DFT results

| crystal | symmetry | system | theory | remark | result | measured |
|---|---|---|---|---|---|---|
| tetragonal Fe5Al4 | I4/mmm, #139 | - | DFT (r2SCAN) | the magnetic order is undecided | net magnetic moment μ 0.00 μB per atom | - |
| tetragonal Cd2AlPN4 | I-4, #82 | - | a fit to the RPA's screening (on r²SCAN's bands) | - | inverse screening length 1.43 Å⁻¹ | - |
| orthorhombic HoWB4 | Cmmm, #65 | - | DFT-PBE | 4f levels left out | calculated bandgap 0.00 eV | - |
| spinel FeSc2S4 | - | - | DFT-PBE | - | net magnetic moment μ 0.00 μB per atom | - |
| monoclinic KMn2Cl6 | Pc, #7 | - | DFT (r2SCAN) | - | net magnetic moment μ 1.00 μB per atom | - |
| orthorhombic Sm3Os | Pnma, #62 | - | DFT (r2SCAN) | - | density ρ 9.41 g/cm3; energy relative to competing phases -10 meV per atom; N(E_F) 0.74 per eV per atom | - |
| tetragonal BaAg2Sc2S5 | P4/mmm, #123 | - | DFT (r2SCAN) | - | volume per atom 24.7 Å3/atom | - |
| monoclinic Na3Cr(PO4)2 | C2/m, #12 | - | DFT (r2SCAN) | - | formation enthalpy -2.45 eV per atom | - |
| Ba12Ho7AlO24 | P-1 | - | hybrid DFT (HSE06) | - | formation enthalpy -3.06 eV per atom | - |
| tetragonal Cs2Sb | I4/m, #87 | - | hybrid DFT (HSE06) | - | calculated bandgap 0.39 eV | - |
| monoclinic KGd(CO3)2 | C2/c, #15 | - | DFT (r2SCAN) | - | formation enthalpy -2.29 eV per atom | - |
| KLaTi2O6 | P4/mmm | - | r²SCAN+rVV10 | - | net magnetic moment μ 0.00 μB per atom | - |
| monoclinic Se2Br | Cm, #8 | - | r²SCAN+rVV10 | - | calculated bandgap 1.18 eV | - |
| orthorhombic CuPdSe2 | Pmna, #53 | - | DFT (r2SCAN) | - | density ρ 6.36 g/cm3; energy relative to competing phases 30 meV per atom; cohesive energy E_c 3.52 eV per atom; N(E_F) 0.29 per eV per atom | - |
| hexagonal GdPdHg | P-62m, #189 | - | DFT-PBE | - | largest atomic magnetic moment 6.97 Bohr magnetons; saturation magnetisation μ_0M_s 0.00 T; absolute spin polarisation at the Fermi level 0.0 %; energy gain of the FM state over the most stable alternative spin configuration -3 meV per magnetic atom | - |
| Rb2Tl8S5 | C2 | - | hybrid DFT (HSE06) | - | calculated bandgap 1.21 eV | - |
| tetragonal CdZn3Te4 | P-4m2, #115 | - | DFT (r2SCAN) | - | density ρ 5.64 g/cm3; energy relative to competing phases 9 meV per atom; cohesive energy E_c 2.38 eV per atom | - |
| orthorhombic Cu2HfCl4F2 | Fmmm, #69 | - | r²SCAN+rVV10 | - | formation enthalpy -1.94 eV per atom | - |
| spinel NiMn2O4 | - | - | DFT (r2SCAN) | - | net magnetic moment μ 0.86 μB per atom | saturation moment per atom 0.25 μB (spinel) |
| tetragonal CrAsO4 | I41md, #109 | - | DFT-PBE | - | formation enthalpy -1.47 eV per atom | CrAsO4 (phase not stated): formation enthalpy -1062.1 kJ/mol (298.15 K) |
| Li3Tl2F7 | R3m | - | DFT (r2SCAN) | - | calculated bandgap 3.85 eV | - |
| alpha-Mg2C3 | - | - | HSEsol | - | volume per atom 12.3 Å3/atom | - |
| CdB2O4 | Ama2 | - | DFT (r2SCAN) | - | energy relative to competing phases 24 meV per atom | - |
| tetragonal LaFe3N4 | I-42m, #121 | - | DFT (r2SCAN) | - | net magnetic moment μ 0.00 μB per atom | - |
| Ti2Nb3Re2Cu | R-3m | - | DFT (r2SCAN) | - | formation enthalpy -0.20 eV per atom | - |
| monoclinic Cs2Hf4O9 | C2/m, #12 | compare: mixture | RPBE | - | GGA-RPBE energy gap 4.36 eV | - |
| Tl3BiCl6 | P21/c | - | r²SCAN+rVV10 | - | volume per atom 31.0 Å3/atom | - |
| ThNi5Be4Si4 | I4/mcm | - | DFT (r2SCAN) | - | net magnetic moment μ 0.00 μB per atom | - |
| LiAsO3 | C2/c | - | hybrid DFT (HSE06) | - | calculated bandgap 5.41 eV | - |
| CuNiBr3Cl | Pc | - | r²SCAN+U+rVV10 | - | maximum altermagnetic spin splitting 0.22 eV; avg. altermagnetic splitting ΔE_avg 0.052 eV; energy gain of the most stable altermagnetic configuration over the lowest non-altermagnetic one 1.6 meV per magnetic atom | - |
| hexagonal TiOF2 | P6mm, #183 | element: K | derived from the filling of voids (a learned potential's choice of filling) | - | K insertion capacity 78 mAh/g | - |
| triclinic N2S3Cl | P-1, #2 | - | r²SCAN+D4 | - | net magnetic moment μ 0.00 μB per atom | - |